DFT results

r2SCAN predicts that the recoil ejection of H from the surface of β-Si3N4(0001) with 6.0 F and 6.0 NH per nm² (H bonded to 1 surface N atom and 0.45 Å lower than the highest atom, initial velocity along the outward normal, 1.50 nm² supercell, T = 0 K) has a pre-recoil H–N bond distance between the kicked species and the surface of 1.02 Å, a pre-recoil Bader charge Q_B of the H that receives the kick of 0.48 e and an average Bader charge on the bonded N neighbours prior to recoil of -1.99 e.